Calculated properties

Q: What does HSE06 with spin-orbit coupling give for rhombohedral BiSbAsTe3SI in R3m, no. 160?
A: The E_g^dir − E_g (HSE06+SOC) is 0.00 eV.

Q: What does HSE06 with spin-orbit coupling give for Ge4TeSe3 in R3m?
A: The E_g^dir − E_g (HSE06+SOC) is 0.06 eV, the overall proportion of VBM spin polarization along one axis from HSE06 is 50 %, the valley splitting Δ_v of the valence band edge at the HSE06 level is 0.000 meV, the HSE06 Rashba fraction of the CBM spin texture is 0.00 % and the proportion of Rashba-type spin texture at the VB edge calculated with HSE06 is 100 %.

Q: What does HSE06 with spin-orbit coupling give for PbBi(OH)Te2·2H2O in Cm?
A: The E_g^dir − E_g (HSE06+SOC) is 0.12 eV, the valley splitting Δ_v of the valence band edge at the HSE06 level is 0.000 meV and the HSE06 Rashba fraction of the CBM spin texture is 98 %.